amorphous Ga-Zn oxide (Ga:Zn = 2:1), O atom (bonded to 2 Ga and 1 Zn; 2.80 Å from the defect) at an O vacancy (charge +2; the missing O was bonded to 2 Ga and 1 Zn; nearest metals Ga at 1.8 Å, Zn at 2.3 Å, Ga at 2.4 Å, Ga at 3.1 Å and Ga at 3.1 Å) by DFT-r2SCAN (remark: such values missed their lab check; a learned potential made the glass) => ¹⁷O C_Q 6.22 MHz, quadrupolar asymmetry 0.52
cubic AlNi3 (Pm-3m, no. 221), N_i center, 1 bar N2 atmosphere, in the absence of compound formation by PBEsol on rescaled r²SCAN geometries (remark: not checked against measurements; run without spin, though r2SCAN would give the crystal moments) => log10 of the equilibrium concentration of dissolved N in atoms per host atom at 800 °C -2.3
hexagonal B2Ta (P6/mmm, no. 191), vacancy-assisted Pd migration, on the Ta sublattice, in a pair with one Ta vacancy by PBEsol on r²SCAN geometries (remark: the same calculation in r2SCAN missed its lab check) => activation energy for diffusion with a frozen-in vacancy concentration 5.21 eV
3C-SiC (F-43m), Au on C's site, charge +3 by HSE06 (partly with r²SCAN force constants) + T-matrix (remark: not checked against measurements; the defect's scattering is probably a little low; a charged defect's resonance can depend on the cell's size; from a small supercell, whose images affect the defect strongly) => first (lowest) phonon-scattering resonance frequency, from phase shifts, whether sharp or broad 2.3 THz
bare monoclinic HfO2(-111), ordered monolayer of the phosphonic acid C12H11O3P (R-PO(OH)2 → RPO3H* + H*, R = biphenyl-4-yl, H* on a surface anion) by BEEF-vdW on rev-vdW-DF2 geometries (remark: not checked against measurements; a small difference, which magnifies errors) => reaction energy per additional molecule as coverage goes from 2.29 to 4.58 nm⁻² (negative if favourable) -1.2 eV
amorphous TiSi2O6, one HCl molecule, at one cell's bottleneck, in a ring of 1 Ti, 7 Si and 8 O atoms, centred 1.75 Å from the nearest atom of the undisturbed glass, closest contact H to O 1.73 Å by r²SCAN+rVV10 (remark: a learned potential made the glass; for the intact gas, which may also react with the glass) => distance covered in the barrier-crossing hop 6.1 Å, maximum net displacement of a glass atom in the jump over the barrier 0.6 Å, Em of that single hop from its higher-energy site (coarser settings) 1.28 eV, activation energy for that single hop out of the deeper well (coarser computational settings) 1.82 eV
cubic W (Im-3m, no. 229), Ar_i center, preferred site, Ar with 4 neighboring W, referenced to gas-phase Ar by DFT-r2SCAN (remark: not checked against measurements; the small cell strains the interstitial, raising its energy) => energy of solution ΔE_sol (ZPE not included) 15.41 eV, solution energy E_sol including zero-point energy 15.49 eV
B1 MgO, Na_Mg–Na_Mg center, charge -1, spin 1/2, about C2v symmetry, nucleus: O with 4 Mg at 2.05 to 2.19 Å and 2 Na at 2.30 Å, with the most spin by PBEsol on HSE06 geometries (remark: HSE06, which gave the structure, may spread the hole too far) => ¹⁷O isotropic hyperfine coupling constant -13.8 MHz, anisotropic ¹⁷O hyperfine coupling constant b (A∥ = a + 2b) -56.2 MHz, ¹⁷O CQ -6.36 MHz, integrated spin magnetization in the atom's Voronoi volume 0.380 electrons
cubic C (Fd-3m, no. 227), O_C–S_C center, lowest-energy structure taken separately for each charge by DFT-r2SCAN => P_min (q = +1, EF at VBM), lowest principal value of the elastic dipole tensor Pij (P > 0 for expansion) 18.2 eV, intermediate principal double-force moment of the defect (elastic dipole, positive = expansive), charge +1, Fermi level at the top of the valence band 31.0 eV, largest principal elastic dipole component, q = +1, Fermi level referenced to and set at the VBM (positive sign for lattice dilation) 49.8 eV
Si-I, In_Si–Te_Si center, charge 0, spin 1/2, about C3v symmetry, nucleus: Te with 3 Si at 2.60 to 2.61 Å and 1 In at 2.85 Å, part of the defect, 2.6 Å from the atom with the most spin by DD-PBE0 on HSE06 geometries (remark: the cell is far too small for this state; the isotropic part lacks core polarization) => isotropic ¹²⁵Te hyperfine coupling a -2145 MHz, anisotropic ¹²⁵Te hyperfine constant b (A∥ = a + 2b) -25.0 MHz
zinc-blende GaP (F-43m), N on P's site next to a vacancy of P, charge -1, atom: N with 4 Ga at 2.02 to 2.08 Å, part of the defect by r²SCAN ΔSCF (remark: such values missed their lab check; one k-point can split like atoms by about 0.3 eV) => N 1s core-level shift with respect to N_P in the 0 charge state -0.53 eV, initial-state N 1s binding-energy shift with respect to the N_P defect with charge 0 -0.47 eV, final-state relaxation contribution to the N 1s BE shift (reference: N on the P sublattice at charge 0) -0.06 eV
In2O3 with an amorphous structure, In atom (bonded to 4 O; 3.60 Å from the defect) at an O vacancy (charge 0; the missing O was bonded to 4 In; nearest metals In at 1.9 Å, In at 2.0 Å, In at 2.4 Å, In at 2.5 Å and In at 3.6 Å) by HSE06 on r²SCAN geometries (remark: such values missed their lab check, which had only other elements; a learned potential made the glass; it may ionize in a larger cell) => C_Q (e²qQ/h) of ¹¹⁵In 276 MHz
monoclinic GaInO4Zn (P2/m, no. 10), Li_Zn–Sn_Ga center, Ga and Zn ordered in rows, charge +1, spin 1/2, about C1 symmetry, nucleus: O with 2 Ga at 1.91 to 2.12 Å and 2 Zn at 1.97 to 2.01 Å, 2.69 Å from the atom with the most spin by PBEsol on HSE06 geometries => ¹⁷O isotropic hyperfine coupling constant -0.77 MHz, anisotropic ¹⁷O hyperfine coupling constant b (A∥ = a + 2b) -5.51 MHz, ¹⁷O CQ -1.87 MHz, integrated spin magnetization in the atom's Voronoi volume 0.031 electrons
atomic F adlayer on the Si-terminated PtSi(011) surface, b<a<c, F areal density 5.1 nm⁻² by BEEF-vdW on rescaled rev-vdW-DF2 geometries (remark: the same calculation in rev-vdW-DF2 missed its lab check on pure metals) => average adsorption energy per F atom relative to HF(g) − ½ H2(g), negative if exothermic -1.82 eV
amorphous In-Zn mixed oxide with a molar In-to-Zn ratio of 2:1, O atom (bonded to 1 In and 3 Zn; 3.76 Å from the defect) at an O vacancy (charge +2; the missing O was bonded to 1 In and 3 Zn; nearest metals Zn at 1.8 Å, Zn at 2.0 Å, In at 2.7 Å, Zn at 2.7 Å and In at 3.3 Å) by DFT-r2SCAN (remark: not checked against measurements; a learned potential made the glass; without the cell's charged background, about 0.2 eV higher per unit of positive charge; with the core hole its sign may differ) => O 1s binding energy shift in the initial-state approximation, relative to the O mean in the pristine film -0.19 eV, O 1s binding energy shift without final-state effects, relative to the same atom in the absence of the defect 0.24 eV
amorphous Ga-Zn mixed oxide with a molar Ga-to-Zn ratio of 1:2, metal with a share of the trapped electrons at interstitial H (charge -1; with two electrons trapped on metals) by LAK on r²SCAN geometries (remark: such values missed their lab check; a learned potential made the glass; some sites may ionize in a larger cell; some sites aren't minima in HSE06; most sites include a lasting rearrangement of the glass; most sites are probably less stable than at charge +1) => absolute ⁷¹Ga C_Q (mean of 18 sites where that metal is Ga) 22.5 MHz, magnitude of the weakest ⁷¹Ga NMR quadrupolar coupling C_Q among 18 such Ga sites 13.4 MHz, maximum absolute ⁷¹Ga quadrupolar coupling constant C_Q among 18 sites where that atom is Ga 32.5 MHz, 1σ spread of the ⁷¹Ga NQCC (C_Q, absolute value) across 18 Ga-occupied sites 4.9 MHz
Br adsorbed on clean Cu(111), coverage 18.2 nm⁻², reaction HBr(g) → Br(surface) + 1/2 H2(g), 0.66 nm² surface cell by rev-vdW-DF2//r²SCAN+rVV10 (remark: r2SCAN+rVV10 missed its lab check; a lower structure may exist; a rebuilt layer, which a real surface needn't reach) => cumulative average reaction energy up to this coverage, starting from zero -0.55 eV
α-cristobalite SiO2(101) with 2.4 OSiMe3 and 2.4 OH per nm², C atom (in C5H5F3O2; bonded to H and 2 C) of reacted trifluoroacetylacetone (enol) (turned into C6H8F3O2 (with CH3 from the slab, on Si)), coverage 0.61 per nm² by PBEsol ΔSCF on r²SCAN+rVV10 geometries (remark: its lab check passed, but had no case like this; one of several forms of this termination; other products may be lower) => C 1s core-level binding energy (CLBE, from the surface's pre-adsorption vacuum level, aligned to one measured peak) 289.04 eV
H3PO4-promoted hydrolysis of the boron–nitrogen bond of B(NH2)(OH)-NHB(NH2)2, a cluster model of BN, in water, plus 3 explicit H2O, etchant conc. 1 M, proceeding associatively by PBE0-D3(BJ)/SMD//B3LYP-D4 (remark: this method missed its lab check; in ωB97M-V/SMD it lies below a neighboring minimum, so is no barrier from that side) => free energy of the hydrogen-transfer transition state TS2 with respect to the isolated reactants at 25 °C -15.2 kJ mol⁻¹
precursor complex in the gas-phase ligand metathesis of IrCl(CO)3 with Al(C2H5)3 giving Ir(C2H5)(CO)3 and Al(C2H5)2Cl, singlet state by ωB97M-V//ωB97X-D3(BJ) (remark: not checked against measurements) => H − H(separated reactants) at 298 K -63.3 kJ mol⁻¹
free-standing (01-12)-cut membrane of corundum-structured Al2O3 (R-3c) comprising 8 cationic layers, top and bottom surfaces each with 1 × (3 O removed, 2 N put in their place) per 24 Å² in-plane cell, indices in the 4.8 × 4.8 × 13.0 Å basis by r²SCAN+rVV10 (remark: not checked against measurements; the k-mesh can miss a band edge) => two-surface average ionization energy (IE) 6.13 eV, mean electron affinity of the two faces 2.85 eV, calculated VBM–CBM gap (counting any surface states) 3.3 eV
near-interface P_In in an Al2O3/InP(001) stack with an In-terminated InP surface, interface 1, upper (001) surface of InP, cation-terminated, adjoining Al2O3: site 0.4 Å within InP, bonded to 3 O + 2 P by DFT-r2SCAN (remark: one site in one model; includes a wider rearrangement of the stack; a charge may be bound only by the small cell; the same calculation in HSE06 missed its lab check) => effective correlation energy U (negative for negative-U behavior), charge state +1 -0.56 eV
ordered Hf0.5Zr0.5O2 (Pc, no. 7), Au_Hf center, net spin moment: 1 μB for charge -2, 0 μB for charge -3 by HISS (remark: it has rearranged away from the named sites; one vibration describes it poorly; the host also self-traps holes; such barriers missed their lab check, and real ones can be far lower) => ΔEb for hole capture, q = -3 (classical, from potential energy curves along the configuration coordinate) 2.39 eV, Marcus activation energy for hole capture by the defect in charge state -3 0.79 eV
cubic NTa (Fm-3m, no. 225), cleavage on the (111) plane, interlayer spacing 1.27 Å at the cut, Ta termination on one face and N on the other by DFT-r2SCAN (remark: in r2SCAN the structure is unstable, or nearly so, even before it's strained) => tensile stress across the cleavage plane when rigidly opened by 1.4 Å 19.4 GPa, tensile stress across the cleavage plane when rigidly opened by 1.9 Å 8.21 GPa, tensile stress across the cleavage plane when rigidly opened by 2.6 Å 3.26 GPa, tensile stress across the cleavage plane when rigidly opened by 3.6 Å 1.04 GPa